With r2SCAN on r2SCAN+rVV10 geometries, we obtain for a surface Rh atom (bonded to H and 9 Rh, and to C and Co of the adsorbate; 0.1 Å above the adsorbate-free surface's top heavy atom) beside reacted dicobalt hexacarbonyl tert-butylacetylene (split into C10H10Co2O4 (on Rh) and 2 × CO (on Rh)) on clean (111) surface of rhodium (coverage 1.01 per nm²) (remark: other products may be lower) a net Bader charge of the rhodium atom in the ground state of 0.03 e and a Bader atomic charge q(Rh) in the core-hole final state, hole charge counted of -0.09 e.